First-principles data

the learned potential PET-OMATPES, at its own relaxed structure and not DFT's run on Rb₃Mn₄F₁₃ (space group I4/mmm, No. 139) finished: mean atomic volume of the MLFF-optimized structure = 13.78 A^3/atom, formation energy ΔEf with structures relaxed and evaluated by a machine-learned interatomic potential = -2.956 eV per atom, ΔE_MLIP vs. competing phases (all phases MLIP-relaxed) = 76 meV per atom
r²SCANh run on Rb2Sr2Te2O9 (space group P-3m1) finished: calculated bandgap energy = 1.3 eV
r2SCAN run on Pb2TiTcO6 (space group C2/m) finished: enthalpy of formation = -2.0 eV per atom
r²SCAN+U run on VWCl₆ (space group R3̄, No. 148) finished: energy difference ΔE = E(AFM) − E(FM) with both states in the same structure = 11.3 meV per magnetic atom, shift in FM stabilisation energy relative to antiparallel order for each 1% of volume expansion = -0.24 meV per magnetic atom, excess volume ΔV/V of the FM configuration over the antiparallel configuration = -0.13 %, ferromagnetic moment size normalised to that in the antiparallel configuration = 1.01
r²SCANh run on KTaTeO6 (space group Imma) finished: calculated bandgap energy = 4.1 eV
r2SCAN run on Zr₅Te₃ (space group P6₃/mcm, No. 193) finished: cell volume per atom = 23 A^3/atom
HSE06 run on YAcPdSe₃ (space group Cmcm, No. 63) finished: calculated direct band gap = 1.32 eV
r2SCAN run on LiNpN₂ (space group I4₁/amd, No. 141) finished: magnetization M = 0.5 Bohr magnetons per atom
HISS run on Cs₂BaGe₄ (space group R3m, No. 160) finished: HISS-predicted energy gap = 1.93 eV, calculated smallest vertical gap relative to the band gap Eg, both from HISS = 0.00 eV
r²SCAN+rVV10 run on NbWS4 (space group Pm) finished: cell volume per atom = 19 A^3/atom
PBE run on PrFeB₄ (space group Cmmm, No. 65) finished: crystallographic density Dx = 6.44 g/cm3, decomposition energy (negative if stable) = 77 meV per atom, DOS at EF = 0.32 per eV per atom
r²SCAN+U run on CsCuCoF₇ (space group Pc, No. 7) finished: cell volume per atom = 14 A^3/atom
r²SCAN+rVV10 run on YSCl (space group Pmmn) finished: enthalpy of formation = -2.5 eV per atom
r²SCAN+U run on MnBr₂ (space group R3m, No. 160) finished: magnetization M = 0.8 Bohr magnetons per atom
PBE run on Sc₂Ni₃Si (space group P6₃/mmc, No. 194) finished: bulk elastic modulus = 143 GPa
r²SCAN+rVV10 run on ZrIBr (space group Pnma) finished: crystallographic density Dx = 5.71 g/cm3, decomposition energy (negative if stable) = 3 meV per atom, cohesive energy = 4.25 eV per atom
HSE06 run on BaReO3N (space group P21/c) finished: cell volume per atom = 18 A^3/atom
HSE06 run on chalcopyrite In₀.₅Al₀.₅As (space group I4̄2d, No. 122) finished: calculated direct band gap = 1.58 eV
HSE06 run on ZrCoBi (space group F-43m) finished: calculated direct band gap = 2.31 eV
r2SCAN run on Mn₄Ni₃Pt (space group I4/mmm, No. 139) finished: crystallographic density Dx = 9.67 g/cm3, decomposition energy (negative if stable) = 24 meV per atom, cohesive energy = 4.45 eV per atom, DOS at EF = 0.10 per eV per atom
r²SCAN+rVV10 run on Na2AuAs (space group Cmcm) finished: shear modulus μ = 19 GPa, Young's modulus E = 49 GPa
r²SCAN+U run on NaCo2OsO6 (space group Fdd2) finished: cell volume per atom = 11 A^3/atom
r2SCAN run on WReSi (space group Pnma, No. 62), ISPIN = 1 finished: shear modulus μ = 94 GPa, Young's modulus E = 255 GPa
r2SCAN run on K2Pb2Ge2O9 (space group Cmcm) finished: cell volume per atom = 16 A^3/atom
r²SCAN+rVV10 run on KNi₃ZnAs₃ (space group Cmcm, No. 63), ISPIN = 1 finished: crystallographic density Dx = 6.33 g/cm3, cohesive energy = 3.60 eV per atom, DOS at EF = 0.414 per eV per atom
PBE run on Ta₂Ni₂Os (space group I4/mmm, No. 139) finished: calculated bandgap energy = 0.0 eV
HSE06 run on CdGeO₃ (space group C2/c, No. 15) finished: calculated bandgap energy = 3.3 eV
r2SCAN run on Na2CrS2 (space group Ibam) finished: cell volume per atom = 21 A^3/atom
r2SCAN run on K₂FeIO₆ (space group P3̄m1, No. 164) finished: crystallographic density Dx = 3.62 g/cm3, decomposition energy (negative if stable) = 135 meV per atom, cohesive energy = 3.59 eV per atom
r²SCAN+rVV10 run on PbU2O4Cl4 (space group P2/m) finished: magnetization M = 0.0 Bohr magnetons per atom
r2SCAN run on K₂CdSn (space group Cmcm, No. 63) finished: crystallographic density Dx = 3.39 g/cm3, cohesive energy = 1.80 eV per atom
r²SCAN+U run on Tl2InCrF6 (space group Fm-3m) finished: magnetization M = 0.0 Bohr magnetons per atom